Simulation summary

formula, symmetry, system, theory, DOS within ~0.2 eV of EF [states/eV per atom]
Ni6Cu2C, Fm-3m, on the lattice of Ni6Zn2C, revTPSS, 1.045